According to r²SCAN+rVV10//rev-vdW-DF2, solid Al2(NHtBu)2Cl4 (molecular crystal, space group P21/c, 2 formula units per primitive cell, hypothetical packing copied from the Ga analogue) (remark: the same calculation in rev-vdW-DF2 missed its lab check on differences between like compounds; melting and decomposition are ignored; a very soft mode may overstate the entropy and pressure) has a log10 of the vapor pressure in Pa at 100 °C of 0.3.
According to r²SCAN-D4//rev-vdW-DF2, solid Hf(C11H19O2)4 (C11H19O2 has SMILES CC(C)C(=O)C=C([O-])CC(C)(C)C) (molecular crystal, space group C2/c, 2 formula units per primitive cell) (remark: the same calculation in rev-vdW-DF2 missed its lab check on differences between like compounds; melting and decomposition are ignored; this method overstates metal-organics' vapor pressures, on average over tenfold; a very soft mode may overstate the entropy and pressure) has a log10 of the vapor pressure in Pa at 25 °C of -7.5.
According to r²SCAN+rVV10//rev-vdW-DF2, solid C3H9BF3P (SMILES C[P+](C)(C)[B-](F)(F)F) (molecular crystal, space group P21/m, 2 formula units per primitive cell) (remark: the same calculation in rev-vdW-DF2 missed its lab check on differences between like compounds; melting and decomposition are ignored) has a log10 of the vapor pressure in Pa at 25 °C of -2.2, a log10 of the vapor pressure in Pa at 50 °C of -0.8, a log10 of the vapor pressure in Pa at 100 °C of 1.4, a log10 of the vapor pressure in Pa at 150 °C of 3.0 and a temperature for a sublimation pressure of 1 Torr of 394 K.
At the r²SCAN+rVV10//rev-vdW-DF2 level, solid Mg2(C8H11N2)2(tBu)2 (C8H11N2 has SMILES CC(C)N=Cc1ccc[n-]1) (molecular crystal, space group P-1, 1 formula unit per primitive cell) (remark: the same calculation in rev-vdW-DF2 missed its lab check on differences between like compounds; melting and decomposition are ignored) shows a log10 of the vapor pressure in Pa at 25 °C of -8.0, a log10 of the vapor pressure in Pa at 125 °C of -1.5, a log10 of the vapor pressure in Pa at 175 °C of 0.7, a log10 of the vapor pressure in Pa at 225 °C of 2.5 and a temperature for a sublimation pressure of 1 Torr of 487 K.